Compound	Symmetry	Case	Functional	Formation energy [eV]
Mo2CoAl9	P1, triclinic	neutral Al vacancy (site 1 of 5), 36-atom cell, μi = μi(pure element)	DFT (r2SCAN)	1.53